First-principles data

r2SCAN gives Pd2LaAsP (P4/nmm, no. 129) a nearest neighbours (Pd–P) of 2.38 Å, a nearest neighbours (Pd–As) of 2.53 Å and a nearest neighbours (La–Pd) of 3.24 Å.

r2SCAN+rVV10 gives LuK3Cl6 (R-3, no. 148) a nearest neighbours (Lu–Cl) of 2.58 Å and a nearest neighbours (K–Cl) of 3.04 Å.

r2SCAN predicts that Nb2VMn5B2 (P4/mbm) has a nearest neighbours (Mn–B) of 2.16 Å, a nearest neighbours (V–Mn) of 2.51 Å and a nearest neighbours (Nb–B) of 2.53 Å.

r2SCAN predicts that ZrPaN3 (C2/m, no. 12) has a nearest neighbours (Zr–N) of 2.12 Å and a nearest neighbours (Pa–N) of 2.23 Å.

r2SCAN predicts that AlLa2Si (Amm2, no. 38) has a nearest neighbours (Al–Si) of 2.57 Å, a nearest neighbours (La–Si) of 3.22 Å and a nearest neighbours (La–Al) of 3.24 Å.

r2SCAN+rVV10 predicts that AlKCs2P2 (Ibam, no. 72) has a nearest neighbours (Al–P) of 2.45 Å, a nearest neighbours (K–P) of 3.18 Å and a nearest neighbours (Cs–P) of 3.46 Å.

r2SCAN gives lanthanum aluminum germanide (P63/mmc, no. 194) a nearest neighbours (Al–Ge) of 2.48 Å, a nearest neighbours (La–Al) of 3.29 Å and a nearest neighbours (La–Ge) of 3.29 Å.

r2SCAN gives Mg3Ir2ZnSi2 (P3m1) a nearest neighbours (Ir–Si) of 2.39 Å, a nearest neighbours (Mg–Zn) of 2.72 Å, a nearest neighbours (Mg–Ir) of 2.75 Å and a nearest neighbours (Mg–Si) of 2.79 Å.

r2SCAN predicts that Al3PtPd2 (P4/mmm, no. 123) has a nearest neighbours (Pd–Al) of 2.64 Å and a nearest neighbours (Pt–Al) of 2.65 Å.

r2SCAN predicts that Ni9TaHf2 (P4/mmm, no. 123) has a nearest neighbours (Ni–Ni) of 2.56 Å, a nearest neighbours (Ta–Ni) of 2.56 Å and a nearest neighbours (Hf–Ni) of 2.60 Å.

r2SCAN predicts that Mo3WNb (C2/m, no. 12) has a nearest neighbours (Mo–Mo) of 2.72 Å, a nearest neighbours (W–Mo) of 2.72 Å and a nearest neighbours (Nb–Mo) of 2.76 Å.

r2SCAN+U gives U2NaRb2O7 (Cmcm, no. 63) a nearest neighbours (U–O) of 1.96 Å, a nearest neighbours (Na–O) of 2.80 Å and a nearest neighbours (Rb–O) of 2.86 Å.

r2SCAN+rVV10 predicts that C14H14Cl2N2O4Zn (C2/c, no. 15) has a nearest neighbours (Zn–Cl) of 2.25 Å.

r2SCAN+rVV10 predicts that C5H7FO4 (P21/c, no. 14) has a nearest neighbours (C–H) of 1.09 Å, a nearest neighbours (C–O) of 1.21 Å and a nearest neighbours (C–F) of 1.38 Å.

r2SCAN gives AgPdZr (I4mm, no. 107) a nearest neighbours (Zr–Pd) of 2.82 Å and a nearest neighbours (Zr–Ag) of 2.84 Å.

r2SCAN+rVV10 gives Bi4ZnY2 (P-4m2, no. 115) a nearest neighbours (Zn–Bi) of 2.73 Å, a nearest neighbours (Bi–Bi) of 3.17 Å and a nearest neighbours (Y–Zn) of 3.27 Å.

r2SCAN+rVV10 gives HgSb2Se4 (C2/m, no. 12) a nearest neighbours (Hg–Se) of 2.48 Å and a nearest neighbours (Sb–Se) of 2.61 Å.

r2SCAN gives Pt2Rh (Cmcm, no. 63) a nearest neighbours (Pt–Pt) of 2.71 Å and a nearest neighbours (Rh–Pt) of 2.73 Å.

r2SCAN+rVV10 gives Y8Ge3Te5 (R-3m, no. 166) a nearest neighbours (Y–Ge) of 2.88 Å and a nearest neighbours (Y–Te) of 3.03 Å.

r2SCAN+U predicts that CoMg30BiO32 (P4/mmm, no. 123) has a nearest neighbours (Mg–O) of 1.98 Å, a nearest neighbours (Co–O) of 2.22 Å and a nearest neighbours (Bi–O) of 2.26 Å.

r2SCAN predicts that Cu8SeS5 (F-43m, no. 216) has a nearest neighbours (Cu–S) of 2.24 Å and a nearest neighbours (Cu–Se) of 2.36 Å.

r2SCAN+U gives CrFeMgO4 (P4122, no. 91) a nearest neighbours (Mg–O) of 1.97 Å, a nearest neighbours (Cr–O) of 2.00 Å and a nearest neighbours (Fe–O) of 2.03 Å.

r2SCAN+U gives Rb2NiC2O6 (R-3m, no. 166) a nearest neighbours (C–O) of 1.29 Å, a nearest neighbours (Ni–O) of 2.10 Å and a nearest neighbours (Rb–O) of 2.82 Å.

r2SCAN gives ZnHo2BaO5 (Pnma, no. 62) a nearest neighbours (Zn–O) of 1.97 Å, a nearest neighbours (Ho–O) of 2.28 Å and a nearest neighbours (Ba–O) of 2.70 Å.